DFT results

crystal	system	theory	remark	log10 of the uptake rate on TiSi2(001) over that on SiO2 (150 °C)	log10 of the uptake rate on TiSi2(001) over that on SiO2 (250 °C)	log10 of the uptake rate on TiSi2(001) over that on SiO2 (350 °C)
TiSi₂(001) (C54, bare) vs. SiO₂ (amorphous, 4.1 OH/nm²)	initial uptake of HfCl4 after the inhibitor butylphosphonic acid (100 Pa; a full layer wherever it stays), at 10 Pa precursor	transition-state theory on r2SCAN+rVV10 (no better than guessing on published processes)	this method missed its lab check on sticking probabilities; first steps on ideal surfaces, not a film's selectivity; one patch of a glass that a learned potential made; the slab has a lower form; this approach missed its lab check on selectivity; uptake on SiO2 may be too high; uptake on TiSi2(001) may be too low	0.0	0.0	-0.1